Within rev-vdW-DF2, B in place of one Sc atom 4.8 Å below the Sc-terminated ScSi(010) surface (axes c < a < b, B relaxes off the site) (remark: run without spin, though it may be magnetic) is found to have a height of B relative to the top atomic plane of the clean surface of -4.19 angstrom, an off-centre displacement of the boron atom of 1.64 angstrom, a d_min(B–Si) of 2.17 angstrom, a d_min(B–Sc) of 2.41 angstrom, a q_Bader(B) of -1.20 e and a maximum atomic displacement d_max in the host of 0.43 angstrom.

Within HSE06 on r2SCAN geometries, an O atom (bonded to 2 In and 1 Ga; to 2 In, 1 Ga and 1 Zn without the defect; 2.68 Å from the defect) at an O vacancy (charge +2; the missing O was bonded to 2 In and 1 Zn; nearest metals In at 2.3 Å, In at 2.6 Å, Zn at 2.8 Å, Ga at 2.9 Å and Ga at 3.4 Å) in amorphous In-Ga-Zn oxide (In:Ga:Zn = 3:2:1) (remark: such values missed their lab check; a learned potential made the glass; the sign means little, as η is near 1) is found to have a ¹⁷O quadrupolar coupling constant C_Q of -4.10 MHz.

the gas-phase oxidative addition Rh(C2H4)(acac) + NH3 → RhH(C2H4)(acac)(NH2) (acac: acetylacetonate) was studied in PBE0-D3(BJ)//ωB97X-D3(BJ) (remark: the same calculation in ωB97M-V missed its lab check on activation energies), where its ΔH‡ (298 K, singlet path, vs. separated reactants) equals -0.3 kJ mol⁻¹.

An F atom (bonded to Al and Ru of the surface) of reacted WF6 (split into F4W (on Al and Ru) and 2 × F (on Al and Ru)) on bare RuAl(110) surface (θ = 1.00 nm⁻²) was studied in PBEsol ΔSCF on r2SCAN+rVV10 geometries (remark: not checked against measurements; other products may be lower), where its F 1s core-level shift (CLS) from F bound to W in gas-phase WF6 after conversion to the vacuum scale by adding the adsorbate-free surface's work function equals -4.26 eV.

gaseous SiFClBr2⁻ (doublet, anion of: dibromochlorofluorosilane) was studied in ωB97X-D3(BJ), where its distance between the silicon and fluorine atoms equals 1.620 angstrom, its distance between the silicon and chlorine atoms equals 2.109 angstrom, its Si(center)–Br(ligand) distance equals 2.431 angstrom, its Br–Si–Br angle equals 154 deg, its ∠Br–Si–Cl equals 100 deg and its ∠Br–Si–F equals 95 deg.

Within r2SCAN+rVV10, SnCl4/Si(100)-p(2×2), clean surface with buckled dimers (coverage 0.85 per nm², reacted: split into SnCl2 (on Si) and 2 × Cl (on Si), 2 Sn-Cl bonds opened) (remark: this method missed its lab check; other products may be lower) is found to have an E_ads for reactive adsorption from the gas phase (negative if exothermic) of -5.21 eV.

Within DFT-HSE06, As on In's site in zinc-blende InP [F-43m] is found to have a maximum stable charge state of 2 e and a minimum stable charge q_min of 0.00 e.

The etch step (*NH)(*O)SiF2 + HF(g) + H2O(g) → (*O)SiF3···*NH2 + H2O(g) (HF adding across the Si-N back bond, with H2O as the proton's relay; once the site has reacted with 1 HF) on amorphous Si2N2O surface with 1.7 NH2/nm², 3.4 OH/nm² and 3.4 NH/nm² (1.18 nm² cell, at the silicon atom that initially has bonds of 1.58 and 1.60 Å to fluorine, 1.62 Å to oxygen and 1.68 Å to nitrogen) was studied in r2SCAN+rVV10 (remark: one patch of a glass that a learned potential made; one site of one small amorphous model; the surface is metastable, as it has a lower form), where its change in zero-point energy from the adsorbed reactant to the transition state equals -0.03 eV, its ZPE(TS) − ZPE(separated reactants) equals 0.17 eV and its zero-point energy correction to the co-adsorption energy of the two reactant molecules equals 0.20 eV.

a vacuum-separated HfO2 (001) slab containing 6 cation planes and constructed from the non-centrosymmetric orthorhombic structure (space group Pca2_1) (polar axis along c, 4 H2O adsorbed on each surface and 1 H⁺ transferred from the positive to the negative surface per 26 Å² cell) was studied in r2SCAN+rVV10 (remark: not checked against measurements), where its surface excess stress parallel to the cell edge of length 5.01 Å (positive values indicate tension) equals 0.21 N/m, its surface stress σ_s perpendicular to the 5.01 Å cell vector (negative if compressive) equals -1.26 N/m and its absolute in-plane shear surface stress parallel to the 5.01 Å cell edge equals 0.27 N/m.

Within PBE0-D3(BJ)//ωB97X-D3(BJ), gaseous Rh(MeCp)2 (name: bis(methylcyclopentadienyl)rhodium) (remark: not checked against measurements; a ground state's spin is unsure) is found to have an AEA of 0.09 eV and a vertical detachment energy (VDE) of the anion of 0.83 eV.

the Mg-substituted Σ5 (310)[001] STGB (Ni site) of CsCl-type NiAl (solute coverage of 1.29 nm⁻²) was studied in r2SCAN + Landauer transport (remark: this method missed its lab check on pure metals' clean boundaries; may not be converged), where its Δγ_GB (specific resistance change from the clean GB) equals 0.088 fΩ m², its area-specific resistance equals 0.663 fΩ m², its average probability of electron reflection equals 39.9 % and its ballistic Landauer conductance per unit area equals 0.6015 ×10¹⁵ S/m².

the aqueous cleavage of the Si-O bond of Si(CH2Cl)(OH)2-OSiH3 (a cluster model of a low-k film or a silane's monolayer) by water (extra explicit H2O: 3, medium: pure water, mechanism: associative) was studied in LC-ωPBE-D3(BJ)/SMD//B3LYP-D4 (remark: this method missed its lab check), where its reactant-complex free energy at 25 °C, referenced to the free reactants equals 12.4 kJ mol⁻¹, its Gibbs free energy of the first intermediate (adduct) relative to the separated reactants at 25 °C equals 92.8 kJ mol⁻¹, its G_rel of intermediate 2 (adduct, 25 °C, reference: reactants at infinite separation) equals 81.5 kJ mol⁻¹ and its G_rel of the product complex (25 °C, reference: infinitely separated reactants) equals 27.4 kJ mol⁻¹.